{"compound": "CH2C(O)O* + O* → CHC(O)O* + OH* on Ru(10-15)", "method": "rev-vdW-DF2", "C-H bond length in the transition state (breaking bond) [angstrom]": 1.44, "d(H–O) at the transition state for the incipient bond [angstrom]": 1.35, "TS imaginary mode frequency with a frozen slab (absolute value) [cm-1]": 1679, "net atomic Bader charges summed over the adsorbate in the transition state [e]": -1.77, "ZPE(TS) − ZPE(reactant state) [eV]": -0.19}
{"compound": "H-transfer step from adsorbed CH3CHO to the Ir(211) surface, CH3CHO* → CH3CO* + H*", "method": "rev-vdW-DF2", "C-H bond length in the transition state (breaking bond) [angstrom]": 1.18, "TS imaginary mode frequency with a frozen slab (absolute value) [cm-1]": 143, "net atomic Bader charges summed over the adsorbate in the transition state [e]": -0.29, "ZPE(TS) − ZPE(reactant state) [eV]": -0.06}
{"compound": "dissociation of HCO* into CO* and H* on Si-terminated hexagonal MoSi2(10-11)", "method": "rev-vdW-DF2", "remark": "the saddle has no imaginary mode on a rigid slab; a much lower path may exist; the saddle is mainly another motion than the bond's breaking", "C-H bond length in the transition state (breaking bond) [angstrom]": 1.28, "net atomic Bader charges summed over the adsorbate in the transition state [e]": -0.76, "ZPE(TS) − ZPE(reactant state) [eV]": -0.09}
{"compound": "N(CH3)2* + O* → CH3NCH2* + OH* on W(110)", "method": "rev-vdW-DF2", "C-H bond length in the transition state (breaking bond) [angstrom]": 1.50, "d(H–O) at the transition state for the incipient bond [angstrom]": 1.22, "TS imaginary mode frequency with a frozen slab (absolute value) [cm-1]": 1282, "net atomic Bader charges summed over the adsorbate in the transition state [e]": -1.57, "ZPE(TS) − ZPE(reactant state) [eV]": -0.12}
{"compound": "the reaction CHC* + O* → C2* + OH* on Rh(111)", "method": "rev-vdW-DF2", "C-H bond length in the transition state (breaking bond) [angstrom]": 1.45, "d(H–O) at the transition state for the incipient bond [angstrom]": 1.21, "TS imaginary mode frequency with a frozen slab (absolute value) [cm-1]": 1436, "net atomic Bader charges summed over the adsorbate in the transition state [e]": -1.13, "ZPE(TS) − ZPE(reactant state) [eV]": -0.14}
{"compound": "H-transfer step from adsorbed CH3N(CH3)CH2C(CH3)(O)O to the Cu(111) surface, CH3N(CH3)CH2C(CH3)(O)O* → CH3N(CH3)CHC(CH3)(O)O* + H*", "method": "rev-vdW-DF2", "C-H bond length in the transition state (breaking bond) [angstrom]": 1.86, "TS imaginary mode frequency with a frozen slab (absolute value) [cm-1]": 312, "net atomic Bader charges summed over the adsorbate in the transition state [e]": -0.91, "ZPE(TS) − ZPE(reactant state) [eV]": -0.22}
{"compound": "the reaction Mo(PhEt)2* → Mo(cyclo[C(CHCH3)CHCHCHCHCH])(PhEt)* + H* on Mo(110) precovered with 4.6 NH per nm²", "system": "1.75 nm² cell, PhEt: ethylbenzene", "method": "rev-vdW-DF2", "C-H bond length in the transition state (breaking bond) [angstrom]": 1.45, "TS imaginary mode frequency with a frozen slab (absolute value) [cm-1]": 875, "net atomic Bader charges summed over the adsorbate in the transition state [e]": -0.99, "ZPE(TS) − ZPE(reactant state) [eV]": -0.15}
{"compound": "CH2CC* + O* → CHCC* + OH* on Co(0001)", "method": "rev-vdW-DF2", "C-H bond length in the transition state (breaking bond) [angstrom]": 1.47, "d(H–O) at the transition state for the incipient bond [angstrom]": 1.24, "TS imaginary mode frequency with a frozen slab (absolute value) [cm-1]": 1543, "net atomic Bader charges summed over the adsorbate in the transition state [e]": -1.65, "ZPE(TS) − ZPE(reactant state) [eV]": -0.15}
{"compound": "dissociation of adsorbed CH3N(CH3)CH2CHN(C)CH3 into adsorbed CH3N(CH2)CH2CHN(C)CH3 and H on the Al/Co-terminated CoAl(110) surface", "method": "rev-vdW-DF2", "C-H bond length in the transition state (breaking bond) [angstrom]": 1.48, "TS imaginary mode frequency with a frozen slab (absolute value) [cm-1]": 819, "net atomic Bader charges summed over the adsorbate in the transition state [e]": -1.16, "ZPE(TS) − ZPE(reactant state) [eV]": -0.15}
{"compound": "CH3C* → CH2C* + H* step on the Al-terminated γ-TiAl(110) slab", "method": "rev-vdW-DF2", "C-H bond length in the transition state (breaking bond) [angstrom]": 1.51, "TS imaginary mode frequency with a frozen slab (absolute value) [cm-1]": 1028, "net atomic Bader charges summed over the adsorbate in the transition state [e]": -2.05, "ZPE(TS) − ZPE(reactant state) [eV]": -0.15}
{"compound": "CH3CHC* → CH2CHC* + H* on the Si-terminated C54-TiSi2(111) surface", "method": "rev-vdW-DF2", "C-H bond length in the transition state (breaking bond) [angstrom]": 1.60, "TS imaginary mode frequency with a frozen slab (absolute value) [cm-1]": 883, "net atomic Bader charges summed over the adsorbate in the transition state [e]": -1.92, "ZPE(TS) − ZPE(reactant state) [eV]": -0.21}
{"compound": "dissociation of adsorbed CH2NH into adsorbed CHNH and H on the Co/Si-terminated CoSi(100) surface", "method": "rev-vdW-DF2", "C-H bond length in the transition state (breaking bond) [angstrom]": 1.69, "TS imaginary mode frequency with a frozen slab (absolute value) [cm-1]": 476, "net atomic Bader charges summed over the adsorbate in the transition state [e]": -0.68, "ZPE(TS) − ZPE(reactant state) [eV]": -0.16}
{"compound": "reaction tmeda* + O* → CH3N(CH3)CH2CHN(CH3)CH3* + OH* on Ni(111)", "system": "tmeda: tetramethylethylenediamine", "method": "rev-vdW-DF2", "C-H bond length in the transition state (breaking bond) [angstrom]": 1.45, "d(H–O) at the transition state for the incipient bond [angstrom]": 1.23, "TS imaginary mode frequency with a frozen slab (absolute value) [cm-1]": 1404, "net atomic Bader charges summed over the adsorbate in the transition state [e]": -0.78, "ZPE(TS) − ZPE(reactant state) [eV]": -0.16}